We ran r2SCAN+rVV10 on caesium auride in Fm-3m and found that its formation energy per atom is -0.21 eV atom⁻¹.
We ran r2SCAN+U+rVV10 on RbNi2GeO7As in R-3 and found that its formation energy per atom is -1.65 eV atom⁻¹.